formula  space group  functional  bulk modulus [GPa]
Ba₂AgO₂Br  R3̄m  r²SCAN+rVV10  48